With transition-state theory on r2SCAN+rVV10, we obtain for the reaction Si-CH3 + H2O → Si-OH + CH4 of one molecule with one Si-CH3 bond in Si36N22C28H54 model of a-SiCN:H at 39 at% H (at one 1.87 Å bond picked as typical, with the attacked Si bonded to 1 H and 3 C, and the leaving C to 3 H and 1 Si at angles of 105°, 113° and 114° to the bond) (remark: not checked against measurements; the glass is a bond-switching model; no tunnelling or back reaction) a log10 of the frequency factor in s⁻¹ at 25 °C, zero-point term included of 13.5, a log10 of the rate constant in s⁻¹ from the pre-reaction complex at 400 °C of -5.8, a log10 of the number of reactions per bond per second at 400 °C when equilibrated with the gas at 1 bar of -9.3, a log10 of the frequency factor in s⁻¹ at 400 °C, zero-point term included of 12.2, a log10 of the rate constant in s⁻¹ from the pre-reaction complex at 900 °C of 1.5 and a log10 of the number of reactions per bond per second at 900 °C when equilibrated with the gas at 1 bar of -3.0. With transition-state theory on r2SCAN+rVV10, we obtain for the reaction Si-H + H2 → Si-H + H2 of one molecule with one Si-H bond in amorphous Si40C44H60 (SiC:H, [H] = 42 at.%) (at one 1.49 Å bond picked for a low transition state, with the attacked Si bonded to 1 H and 3 C, and the leaving H to 1 Si) (remark: not checked against measurements; the glass is a bond-switching model; other bonds change too; no tunnelling or back reaction) a log10 of the frequency factor in s⁻¹ at 25 °C, zero-point term included of 12.2, a log10 of the rate constant in s⁻¹ from the pre-reaction complex at 400 °C of -5.2, a log10 of the number of reactions per bond per second at 400 °C when equilibrated with the gas at 1 bar of -10.5, a log10 of the frequency factor in s⁻¹ at 400 °C, zero-point term included of 11.9, a log10 of the rate constant in s⁻¹ from the pre-reaction complex at 900 °C of 1.8 and a log10 of the number of reactions per bond per second at 900 °C when equilibrated with the gas at 1 bar of -3.2. With transition-state theory on r2SCAN+rVV10, we obtain for the reaction Si-CH3 + HCl → Si-Cl + CH4 of one molecule with one Si-CH3 bond in porous organosilica glass (SiCOH) with Me/Si = 2/3 (simulation cell: Si27C18O45H54) (at one 1.84 Å bond picked for a low product, with the attacked Si bonded to 3 O and 1 C, and the leaving C to 3 H and 1 Si at angles of 110°, 111° and 111° to the bond) (remark: not checked against measurements; the glass is a bond-switching model; no tunnelling or back reaction) a log10 of the frequency factor in s⁻¹ at 900 °C, zero-point term included of 12.0. With transition-state theory on r2SCAN+rVV10, we obtain for the reaction Si-CH3 + HF → Si-F + CH4 of one molecule with one Si-CH3 bond in OSG network (SiCOH) of composition Si30C10O55H30 with a third as many CH3 groups as silicon atoms (at one 1.83 Å bond picked as typical, with the attacked Si bonded to 3 O and 1 C, and the leaving C to 3 H and 1 Si at angles of 110°, 110° and 112° to the bond) (remark: not checked against measurements; the glass is a bond-switching model; no tunnelling or back reaction) a log10 of the frequency factor in s⁻¹ at 25 °C, zero-point term included of 13.5, a log10 of the rate constant in s⁻¹ from the pre-reaction complex at 400 °C of -1.1, a log10 of the number of reactions per bond per second at 400 °C when equilibrated with the gas at 1 bar of -4.7, a log10 of the frequency factor in s⁻¹ at 400 °C, zero-point term included of 12.6, a log10 of the rate constant in s⁻¹ from the pre-reaction complex at 900 °C of 4.4 and a log10 of the number of reactions per bond per second at 900 °C when equilibrated with the gas at 1 bar of -0.3. With transition-state theory on r2SCAN+rVV10, we obtain for the reaction Si-O + HF → Si-F + H-O of one molecule with one Si-O bond in phosphosilicate glass with one P to eight Si (modelled as Si32P4O74) (at one 1.63 Å bond picked for a low transition state, with the attacked Si bonded to 4 O, and the leaving O to 2 Si at an angle of 127° to the bond) (remark: not checked against measurements; the glass is a bond-switching model; no tunnelling or back reaction) a log10 of the frequency factor in s⁻¹ at 25 °C, zero-point term included of 13.2, a log10 of the rate constant in s⁻¹ from the pre-reaction complex at 400 °C of 5.8, a log10 of the number of reactions per bond per second at 400 °C when equilibrated with the gas at 1 bar of 2.6, a log10 of the frequency factor in s⁻¹ at 400 °C, zero-point term included of 12.4, a log10 of the rate constant in s⁻¹ from the pre-reaction complex at 900 °C of 8.3 and a log10 of the number of reactions per bond per second at 900 °C when equilibrated with the gas at 1 bar of 4.0. Calculations on the reaction Si-O + HF → Si-F + H-O of one molecule with one Si-O bond in densified vitreous SiO2 (at one 1.62 Å bond picked as typical, with the attacked Si bonded to 4 O, and the leaving O to 2 Si at an angle of 139° to the bond) with transition-state theory on r2SCAN+rVV10 (remark: not checked against measurements; the glass is a bond-switching model; rough, as the saddle's unstable mode wasn't resolved; the attacked bond doesn't fully break; no tunnelling or back reaction) yield a log10 of the frequency factor in s⁻¹ at 900 °C, zero-point term included of 12.3. Calculations on the reaction Si-O + NH3 → Si-NH2 + H-O of one molecule with one Si-O bond in carbon-bridged OSG (SiCOH) with bridging CH2:O = 1:3 (model Si32C16O48H32) (at one 1.62 Å bond picked as typical, with the attacked Si bonded to 4 O, and the leaving O to 2 Si at an angle of 136° to the bond) with transition-state theory on r2SCAN+rVV10 (remark: not checked against measurements; the glass is a bond-switching model; no tunnelling or back reaction) yield a log10 of the frequency factor in s⁻¹ at 900 °C, zero-point term included of 13.0.